Simulation summary

At the LDA on r2SCAN+rVV10 geometries level, a polar o-phase (Pca21) HfO₂ (001) film with 6 layers of metal ions and vacuum on both sides (polar axis c, 1×2 cell, with 2 × (OH⁻ added on the positive face and H⁺ added on the negative face), doped with 2 Lu for Hf and 1 O vacancy per 52 Å² cell, dopants in the outermost cation layer at the polarization's positive face) (remark: not checked against measurements; includes a lasting rearrangement of the host) shows a solution energy (taking up bixbyite Lu2O3 and giving off monoclinic HfO2) of -0.061 eV per Lu.